First-principles data

## substitutional C on the Si site with added F near the SiO2/4H-SiC{0001} interface, 5.8 Å into the 4H-SiC from interface 1, the Si face, (0001), of 4H-SiC against SiO2
HSE06 results
remark: one site in one model
net spin moment (charge state +2): 1 μB
largest Hirshfeld spin of one atom, on C (charge state +2): 0.45 μB